Calculated properties

At the r²SCAN level, tetragonal Zr2Co2Pb [P4/mbm] shows a V/N of 18 Å^3/atom. At the r²SCAN level, monoclinic AgCdGaTe3 [Cm] shows a V/N of 32 Å^3/atom. At the r²SCAN level, orthorhombic strontium bismuth titanate shows a V/N of 13 Å^3/atom. At the r2SCAN+rVV10 level, monoclinic Hf2Sb3Te [Cm] shows a V/N of 25 Å^3/atom. At the r²SCAN level, monoclinic LiMgAlSe3 [P2_1] shows a V/N of 24 Å^3/atom. According to r²SCAN, hexagonal LiNi5Si3 [P6_3/mcm] has a V/N of 11 Å^3/atom. At the r²SCAN level, ZrNi4In [F-43m] shows a V/N of 13 Å^3/atom. At the r2SCAN+rVV10 level, monoclinic Ba6AgIn3 [P2_1/m] shows a V/N of 39 Å^3/atom. At the r²SCAN level, tetragonal Fe47AlGe16 [I4/mmm] shows a V/N of 12 Å^3/atom. According to r²SCAN, tetragonal LaSnTe [P4/nmm] has a V/N of 32 Å^3/atom. At the r²SCAN level, Ta2CH2 [P-3m1] shows a V/N of 9 Å^3/atom. According to r2SCAN+rVV10, BaInAlSe4 [P4/nbm] has a V/N of 31 Å^3/atom.